* Nd2RhAg (P21/m), (001) surface: DFT-r2SCAN work function 2.46 eV
* rhombohedral CsNiAsO4 (R-3, No. 148): Boltzmann equation in r2SCAN+U share of the lattice thermal conductivity that is tunnelling between modes at 300 K by the Boltzmann equation in r2SCAN+U 5.86 %, mean width of the phonons, as a share of their frequency, in r2SCAN+U at 300 K 1.8 %